Compound  System  Theory  Remark  Result
reaction Ru(C6H6)(chd)* → Ru(C6H6)* + chd* on Al-terminated RuAl(100) precovered with 14.9 Al per nm²  1.61 nm² cell, chd: 1,3-cyclohexadiene  r²SCAN+rVV10//rev-vdW-DF2  the same calculation in rev-vdW-DF2 missed its lab check on clean surfaces' barriers; the barrier may be too high, as the path starts above the reactants' lowest state; the layer is metastable; no saddle, and the path may rise further  energy barrier of the proposed pathway from the adsorbed reactant 3.21 eV; peak energy of the proposed reaction pathway with respect to the gaseous reactant 2.40 eV
ferroelectric orthorhombic HfO2  Ce_Hf  DFT-HSE06  a charge may not be stable; the carriers may be the host's own; a further charge may be stable; not checked against measurements  lower end of the stable charge-state range -2 e
beta-Si3N4 (0001) (clean surface)  C atom (bonded to 3 H and N; one of 8 alike) of intact adsorbed Zr(NMe2)4, adsorbate coverage of 0.67 per nm²  HSE06 ΔSCF on r²SCAN+rVV10 geometries  not checked against measurements; the surface is metastable, as it has a lower form; partly dissociated, with a bond stretched by over 18%  ΔBE C 1s vs. isolated Zr(NMe2)4 molecule (C bonded to 3 H and N, 8-atom average) 0.36 eV
SiO2 on Si(001)  Si atom (bonded to 1 O at 1.69 Å and 3 Si at 2.35 to 2.36 Å; 1.7 Å from the defect's centre; 0.7 Å into the Si from the interface) at a regular Si-Si bond with added F (charge -1; 0.3 Å into the amorphous SiO2 from the interface) in a stack  r²SCAN ΔSCF on HSE06 geometries  atoms' shifts narrowly missed their lab check; one small model of the interface; the passivant doesn't stay bonded at the defect; the frozen core made Si's shifts 12% too large in test molecules  Si 2p core-level binding-energy shift ΔEB from the average peak position inside the pristine silicon 0.60 eV
silicon-rich a-SiN:H ([H] = 13 at.%, cell composition Si52N56H16)  one He atom, static geometry at the minimum-energy site of one simulation cell, centre 2.52 Å from the closest atom of the guest-free glass, closest contact He···H = 2.56 Å  r²SCAN+rVV10  the glass is a bond-switching model  Bader topological charge of He -0.02 e; largest shift in position of a host atom 0.04 Å; glass-network distortion energy ΔE_dist 0.00 eV
Al(N(CH3)2)2Cl* decomposition to Al(N(CH3)2)2* + Cl* on the Al termination of Ni2Al3(10-11)  -  r²SCAN+rVV10//rev-vdW-DF2  this method puts whole depositions too far uphill  ΔE of reaction with adsorbates at infinite separation 0.33 eV
the gas-phase dissociative electron attachment e⁻ + MgCpCl → MgCl + Cp⁻  -  r²SCAN-D4//ωB97X-D3(BJ)  not checked against measurements  thermochemical threshold at 0 K 1.75 eV
nitrogen substituting for oxygen in amorphous gallium zinc oxide with Ga:Zn = 1:1  averaged over sites, Fermi level at EC, chemical potentials from ½N2 and ½O2  HISS  a learned potential made the glass; not checked against measurements, and a related check on crystals missed  formation energy in charge state +1 6.88 eV; formation energy in charge state -1 3.19 eV
amorphous Ga-Zn oxide (Ga:Zn = 1:5)  O atom (bonded to 1 Ga and 3 Zn; 3.01 Å from the defect) at interstitial H (charge -1; as H on metal; nearest metals Zn at 1.6 Å, Zn at 1.7 Å, Zn at 2.7 Å, Zn at 2.9 Å and Zn at 3.0 Å)  DFT-r2SCAN  not checked against measurements; a learned potential made the glass; usually not the lowest form at this charge; includes a lasting rearrangement of the glass; without the cell's charged background, about 0.2 eV higher per unit of positive charge; with the core hole its sign may differ  O 1s binding energy shift in the initial-state approximation, relative to the O mean in the pristine film 0.59 eV; initial-state O 1s core-level binding energy shift relative to the same atom in the defect-free structure 0.25 eV
AlMe2(OiPr) adsorbed on 4H-SiC(0001), with one H on each top Si atom  non-dissociative adsorption, θ = 1.02 nm⁻²  rev-vdW-DF2//r²SCAN+rVV10  not checked against measurements; counts from the monomer, though the vapour can be largely dimers  E_slab+ads − E_slab − E_ads,free -0.46 eV
a-In–Ga–Zn–O with cation ratio In:Ga:Zn = 1:1:2  hydroxyl's H at an O vacancy holding two H (charge +2)  LAK on r²SCAN geometries  such values missed their lab check, which had only other elements; a learned potential made the glass; some sites include a lasting rearrangement of the glass  ²H C_Q magnitude (mean of 8 sites) 0.258 MHz; ²H C_Q magnitude (min. of 8 sites) 0.201 MHz; ²H nuclear quadrupole coupling constant C_Q (absolute value, maximum over 8 sites) 0.308 MHz; spread (1 s.d.) in the absolute value of the nuclear quadrupole coupling constant C_Q of ²H among 8 sites 0.043 MHz
O adsorbed on clean GaAs(110), coverage 13.3 nm⁻²  removal of one surface atom as Ga(g), cell area 1.35 nm²  HSE06//r²SCAN+rVV10  not checked against measurements; a rebuilt layer, which a real surface needn't reach; an upper bound  lowest removal energy found among the sites, with any ligands supplied by the surface 5.91 eV